First-principles data

crystal, space group, functional, result
orthorhombic Ce₂(SeO₃)₃, "Pnma, #62", r²SCAN+U, saturation magnetisation μ_0M_s 0.11 T
monoclinic RbCdNpTe₃, "P2₁/m, #11", r²SCAN+rVV10, saturation magnetisation μ_0M_s 0.21 T
Ca2MgNi9, R-3m, r²SCAN, saturation magnetisation μ_0M_s 0.25 T; spin polarisation at the Fermi level -51 %
K2Cu3RuF12, R-3m, r²SCAN+U, saturation magnetisation μ_0M_s 0.13 T
tetragonal LaYAg, "I4mm, #107", r²SCAN, saturation magnetisation μ_0M_s 0.17 T; spin polarisation at the Fermi level -3 %
C12H12Cu3N8, P-1, r²SCAN+rVV10, saturation magnetisation μ_0M_s 0.034 T
orthorhombic V₂CrSi₆, "C222, #21", r²SCAN, saturation magnetisation μ_0M_s 0.19 T; spin polarisation at the Fermi level -44 %
orthorhombic Ti₄CAs₂, "Pbam, #55", r²SCAN, saturation magnetisation μ_0M_s 0.094 T; spin polarisation at the Fermi level 1 %
monoclinic CuCr₃(PO₄)₄, "Pm, #6", r²SCAN+U, saturation magnetisation μ_0M_s 0.32 T
triclinic Li₂Mn₃O₇, "P1̄, #2", r²SCAN+U, saturation magnetisation μ_0M_s 0.89 T
cubic Ta₃CrAl₂C, "Fd3̄m, #227", r²SCAN, saturation magnetisation μ_0M_s 0.22 T; spin polarisation at the Fermi level -10 %
trigonal La₃Ag₂Ga, "P3̄m1, #164", r²SCAN, saturation magnetisation μ_0M_s 0.031 T; spin polarisation at the Fermi level 28 %